Simulation summary

Crystal & System & Functional & Remark & Result \\
\hline
HfO$_2$ (hafnia) & primary Hf recoil, m-phase (baddeleyite), a < b < c, β = 99°, 7 oxygen neighbours, supercell of 192 atoms at 0 K, launched ~3° off one bond's line, heading into that neighbour, 3° from pointing at a bonded neighbour, angle to c 112°, closest approach of the path line 0.2 Å to the O atom 2.0 Å ahead, single 51.4 eV recoil event & PBEsol on r2SCAN geometries & not checked against measurements & energy stored in the relaxed damage 12.68 eV \\
WS$_2$ (tungsten disulfide) & primary W recoil, 2H stacking, CN = 6 (S), 150-atom cell, 0 K, cell parameters from r2SCAN+rVV10, launched in the [-0.32 1 -0.68 -0.47] direction, 16° off the nearest bond, miss distance 0.7 Å from the S atom 2.3 Å in front, one MD trajectory, 18.8 eV PKA & r2SCAN meta-GGA & not checked against measurements & energy stored in the relaxed damage 9.55 eV \\
Si$_2$N$_2$O (disilicon dinitride oxide) & primary O recoil, sinoite structure, c < b < a, PKA bonded to 2 Si, 200-atom supercell, 0 K, recoil along [-0.18 0.26 1], 61° from the direction to a bonded neighbor, impact parameter 1.3 Å with the N atom 2.5 Å ahead & r2SCAN molecular dynamics & not checked against measurements & energy stored in the relaxed damage (after a recoil of 18.8 eV) 7.46 eV; energy stored in the relaxed damage (after a recoil of 20.6 eV) 8.59 eV \\
InGaZnO4 & recoiling O atom, layered, Ga/Zn-ordered structure, axes b < a < c, bonded to 2 Ga and 2 Zn, 182-atom cell at 0 K, kicked about 3° off the line of one of its bonds, away from that neighbour, 62° from pointing at a bonded neighbour, 102° from the c axis, on a line that passes 1.0 Å from the O atom 4.2 Å ahead, one trajectory after a recoil of 15.7 eV & HSE06 on r2SCAN geometries & not checked against measurements & energy stored in the relaxed damage 6.14 eV \\
AlF$_3$ (aluminium fluoride) & primary F recoil, α-AlF$_3$, 2 Al neighbours, 176-atom supercell at 0 K, PKA direction ≈3° from [10-10], 49° from the closest bond direction, impact parameter 0.3 Å with the F atom 5.0 Å ahead, single trajectory at E$_{PKA}$ = 29.7 eV & PBEsol on r2SCAN geometries & not checked against measurements & energy stored in the relaxed damage 5.20 eV \\